DFT results

Q: What does DFT-r2SCAN give for orthorhombic Al5 Co2 La1 in Immm?
A: The intraband plasma frequency is 4.12 eV, the rms electron group velocity at E$_{F}$ is 4.56 ×10⁵ m/s, the product of resistivity and mean free path is 13.9 ×10⁻¹⁶ Ω m², the ω$_{p}$,min is 3.15 eV, the maximum plasma frequency is 4.87 eV and the product of resistivity and electron mean free path along the most favourable axis is 10.0 ×10⁻¹⁶ Ω m².

Task: estimate the DFT-r2SCAN result for Ba2YHfO6 in Fm-3m.
Answer: intraband plasma frequency 1.89 eV, rms electron group velocity at E$_{F}$ 2.04 ×10⁵ m/s, product of resistivity and mean free path 29.1 ×10⁻¹⁶ Ω m² and transport spin polarisation -100 %

Q: What does DFT-r2SCAN give for orthorhombic Ge2 Mo1 Pt2 Si1 in Pmc2$_{1}$?
A: The intraband plasma frequency is 3.48 eV, the rms electron group velocity at E$_{F}$ is 5.91 ×10⁵ m/s, the product of resistivity and mean free path is 25.2 ×10⁻¹⁶ Ω m², the ω$_{p}$,min is 2.57 eV, the maximum plasma frequency is 3.97 eV and the product of resistivity and electron mean free path along the most favourable axis is 20.6 ×10⁻¹⁶ Ω m².

Q: What does DFT-r2SCAN give for orthorhombic Mn1 Zn5 in Cmmm?
A: The intraband plasma frequency is 5.03 eV, the rms electron group velocity at E$_{F}$ is 6.83 ×10⁵ m/s, the product of resistivity and mean free path is 14.2 ×10⁻¹⁶ Ω m², the ω$_{p}$,min is 4.17 eV, the maximum plasma frequency is 6.02 eV and the product of resistivity and electron mean free path along the most favourable axis is 10.3 ×10⁻¹⁶ Ω m².

Task: estimate the DFT-r2SCAN result for orthorhombic Ga2 Pt3 Rh1 in Pmc2$_{1}$.
Answer: intraband plasma frequency 3.29 eV, rms electron group velocity at E$_{F}$ 3.86 ×10⁵ m/s, product of resistivity and mean free path 19.2 ×10⁻¹⁶ Ω m², ω$_{p}$,min 2.81 eV, maximum plasma frequency 4.05 eV and product of resistivity and electron mean free path along the most favourable axis 13.6 ×10⁻¹⁶ Ω m²

Task: estimate the DFT-r2SCAN result for orthorhombic Co1 Ga2 Sc1 in Cmcm.
Answer: intraband plasma frequency 4.20 eV, rms electron group velocity at E$_{F}$ 3.79 ×10⁵ m/s, product of resistivity and mean free path 11.1 ×10⁻¹⁶ Ω m², ω$_{p}$,min 3.92 eV, maximum plasma frequency 4.68 eV and product of resistivity and electron mean free path along the most favourable axis 9.25 ×10⁻¹⁶ Ω m²

Q: What does DFT-r2SCAN give for orthorhombic Pd2 Rh1 in Immm?
A: The intraband plasma frequency is 6.30 eV, the rms electron group velocity at E$_{F}$ is 5.74 ×10⁵ m/s, the product of resistivity and mean free path is 8.66 ×10⁻¹⁶ Ω m², the ω$_{p}$,min is 6.06 eV, the maximum plasma frequency is 6.73 eV and the product of resistivity and electron mean free path along the most favourable axis is 7.17 ×10⁻¹⁶ Ω m².

Q: What does DFT-r2SCAN give for cubic Os4 P12 Pr1 in Im$\bar{3}$?
A: The intraband plasma frequency is 1.69 eV, the rms electron group velocity at E$_{F}$ is 2.40 ×10⁵ m/s and the product of resistivity and mean free path is 45.4 ×10⁻¹⁶ Ω m².

Q: What does DFT-r2SCAN give for trigonal Au2 C2 Nb1 Ti3 in P3m1?
A: The intraband plasma frequency is 3.00 eV, the rms electron group velocity at E$_{F}$ is 2.56 ×10⁵ m/s, the product of resistivity and mean free path is 15.5 ×10⁻¹⁶ Ω m², the ω$_{p}$,min is 2.74 eV, the maximum plasma frequency is 3.13 eV and the product of resistivity and electron mean free path along the most favourable axis is 14.6 ×10⁻¹⁶ Ω m².

Task: estimate the DFT-r2SCAN result for Au3Sn2Bi in P21/m.
Answer: intraband plasma frequency 6.32 eV, rms electron group velocity at E$_{F}$ 9.20 ×10⁵ m/s, product of resistivity and mean free path 12.0 ×10⁻¹⁶ Ω m², ω$_{p}$,min 5.86 eV, maximum plasma frequency 6.62 eV and product of resistivity and electron mean free path along the most favourable axis 10.9 ×10⁻¹⁶ Ω m²

Task: estimate the DFT-r2SCAN result for orthorhombic Cu1 N1 Y2 in Cmcm.
Answer: intraband plasma frequency 2.50 eV, rms electron group velocity at E$_{F}$ 3.09 ×10⁵ m/s, product of resistivity and mean free path 27.5 ×10⁻¹⁶ Ω m², ω$_{p}$,min 1.74 eV, maximum plasma frequency 3.02 eV and product of resistivity and electron mean free path along the most favourable axis 17.8 ×10⁻¹⁶ Ω m²

Q: What does DFT-r2SCAN give for monoclinic Al2 Ge4 Mo3 in C2?
A: The intraband plasma frequency is 2.41 eV, the rms electron group velocity at E$_{F}$ is 2.51 ×10⁵ m/s, the product of resistivity and mean free path is 24.3 ×10⁻¹⁶ Ω m², the ω$_{p}$,min is 2.04 eV, the maximum plasma frequency is 3.01 eV and the product of resistivity and electron mean free path along the most favourable axis is 16.7 ×10⁻¹⁶ Ω m².

Task: estimate the DFT-r2SCAN result for La3Ir2CuIn3 in P-62m.
Answer: intraband plasma frequency 3.67 eV, rms electron group velocity at E$_{F}$ 4.33 ×10⁵ m/s, product of resistivity and mean free path 17.1 ×10⁻¹⁶ Ω m², ω$_{p}$,min 2.77 eV, maximum plasma frequency 5.00 eV and product of resistivity and electron mean free path along the most favourable axis 9.39 ×10⁻¹⁶ Ω m²

Task: estimate the DFT-r2SCAN result for orthorhombic Ga3 Mn1 in Pnma.
Answer: intraband plasma frequency 2.68 eV, rms electron group velocity at E$_{F}$ 3.60 ×10⁵ m/s, product of resistivity and mean free path 27.1 ×10⁻¹⁶ Ω m², ω$_{p}$,min 2.18 eV, maximum plasma frequency 3.14 eV and product of resistivity and electron mean free path along the most favourable axis 21.8 ×10⁻¹⁶ Ω m²

Q: What does DFT-r2SCAN give for orthorhombic Pt1 Si3 Y2 in Imm2?
A: The intraband plasma frequency is 3.74 eV, the rms electron group velocity at E$_{F}$ is 5.23 ×10⁵ m/s, the product of resistivity and mean free path is 20.0 ×10⁻¹⁶ Ω m², the ω$_{p}$,min is 3.45 eV, the maximum plasma frequency is 4.19 eV and the product of resistivity and electron mean free path along the most favourable axis is 16.4 ×10⁻¹⁶ Ω m².

Task: estimate the DFT-r2SCAN result for hexagonal B1 Fe4 Gd1 in P6/mmm.
Answer: intraband plasma frequency 3.20 eV, rms electron group velocity at E$_{F}$ 3.77 ×10⁵ m/s, product of resistivity and mean free path 20.9 ×10⁻¹⁶ Ω m², ω$_{p}$,min 2.49 eV, maximum plasma frequency 4.27 eV and product of resistivity and electron mean free path along the most favourable axis 14.3 ×10⁻¹⁶ Ω m²